First-principles data

formula; symmetry; case; functional; remark; result
VMnInF₆; P312, #149; -; PET-OMat-S (machine-learned potential); -; volume 18 A^3/atom
HfNbSn; I4/mmm; (100) surface, 6.0 Å film; r²SCAN+SOC; doubtful: it includes the strain energy of another functional's geometry; E_surf 2.0 J/m^2
ordered IrGa₀.₇₅Al₀.₂₅; P4/mmm, #123; -; HSE03; -; density of states within about 0.4 eV of the Fermi energy 0.250 states/eV per atom
HgAsP; R3m; (11-20) surface, 8.7 Å film; DFT-HSE06; -; conduction band minimum below the vacuum level 4.4 eV
Bi4Ge3O12; I-43d; Ru substituting for Bi, 1 in 8; rev-vdW-DF2; -; "M_tot per cell 0.999 Bohr magnetons; maximum local spin moment 0.804 Bohr magnetons"
InTi₄C₂P (11-20) surface; P-6m2, #187; 4.7 Å slab; DFT-HSE06; -; calculated band gap E_g 0.0 eV
NiRbC₂N₂Cl; I4/mmm, #139; neutral Cl-on-N antisite defect, 28-atom cell, chemical potentials of the pure elements; DFT-PBEsol; doubtful; defect formation enthalpy ΔH_f 4.7 eV
IrMn₂Sc₃Ge₃; Amm2, #38; -; TPSS; -; "density of states within about 0.4 eV of the Fermi energy 0.640 states/eV per atom; spin polarisation of the electronic states near the Fermi level -21.32 %; maximum local spin moment 3.081 Bohr magnetons"